Simulation summary

NbCrS4 (P-6m2, #187), pressure: 8 GPa by r2SCAN (remark: doubtful) → electronic density of states near the Fermi level (within about 0.2 eV) 0.429 states/eV per atom
ThCr2Si2-type Pd2LaAs2, (001) plane strained biaxially by +4.5% by r2SCAN → electronic density of states near the Fermi level (within about 0.2 eV) 0.324 states/eV per atom, E_strained − E_unstrained 27.44 meV per atom, mean in-plane stress σ∥ (positive = tensile) 4.736 GPa
Ga2TeS (P4/mmm, #123) by PBEsol → electronic density of states near the Fermi level (within about 0.2 eV) 0.317 states/eV per atom, mean Fermi velocity ⟨vF⟩ 9.456 10⁵ m/s
eta-Cu2In (P63/mmc), at 6 GPa by LDA → electronic density of states near the Fermi level (within about 0.2 eV) 0.182 states/eV per atom
NbWSrCsO6 (F-43m, #216) by r2SCAN → electronic density of states near the Fermi level (within about 0.2 eV) 0.245 states/eV per atom
FeCoGeSi (P21), +1.5% biaxial strain in the (001) plane, other dimensions held by PBE (remark: doubtful) → electronic density of states near the Fermi level (within about 0.2 eV) 0.352 states/eV per atom, DOS spin polarization near EF -46.57 %
Fe3Mn (R-3m, #166) by PBE → electronic density of states near the Fermi level (within about 0.2 eV) 1.123 states/eV per atom, mean Fermi velocity ⟨vF⟩ 2.846 10⁵ m/s, DOS spin polarization near EF 48.30 %, highest spin moment of any atom 2.024 μ_B
HfTiCN (P4/mmm, #123) by PBEsol → electronic density of states near the Fermi level (within about 0.2 eV) 0.300 states/eV per atom, mean Fermi velocity ⟨vF⟩ 6.538 10⁵ m/s, Hill-averaged shear modulus GH 203.4 GPa, aggregate Young's modulus Y (VRH) 486.3 GPa, single-crystal elastic constant C11 509.5 GPa, single-crystal elastic constant C12 150.8 GPa
FeCrB4 (P-6m2, #187), under uniaxial strain of +2% in the [1-100] direction by TPSS → electronic density of states near the Fermi level (within about 0.2 eV) 0.467 states/eV per atom
Al2Au (Fm-3m, #225), at the lattice parameters of AuIn2 by r2SCAN → electronic density of states near the Fermi level (within about 0.2 eV) 0.344 states/eV per atom, mean Fermi velocity ⟨vF⟩ 10.74 10⁵ m/s
PtCo3Fe2 (Cmmm, #65), under uniaxial strain of -1% in the [001] direction by PBEsol → electronic density of states near the Fermi level (within about 0.2 eV) 0.841 states/eV per atom, DOS spin polarization near EF -65.40 %, highest spin moment of any atom 2.761 μ_B, E_strained − E_unstrained 0.731 meV per atom, uniaxial stress (+ tensile, − compressive) -1.662 GPa
CoCdC2S6 (R-3, #148) by optB88-vdW → electronic density of states near the Fermi level (within about 0.2 eV) 0.416 states/eV per atom, DOS spin polarization near EF 86.91 %, highest spin moment of any atom 0.644 μ_B
rock salt TiN (Fm-3m, #225), (001) plane strained biaxially by +0.75% by PBEsol → electronic density of states near the Fermi level (within about 0.2 eV) 0.410 states/eV per atom, mean Fermi velocity ⟨vF⟩ 7.215 10⁵ m/s, E_strained − E_unstrained 2.083 meV per atom, mean in-plane stress σ∥ (positive = tensile) 5.076 GPa
Co4MoNb (F-43m, #216) by AM05 → electronic density of states near the Fermi level (within about 0.2 eV) 1.793 states/eV per atom
NiCoFe2B4 (Pm, #6) by PBE → electronic density of states near the Fermi level (within about 0.2 eV) 0.464 states/eV per atom, DOS spin polarization near EF -57.03 %, highest spin moment of any atom 0.908 μ_B
WNbS3Se (P3m1, #156) by LDA → electronic density of states near the Fermi level (within about 0.2 eV) 0.446 states/eV per atom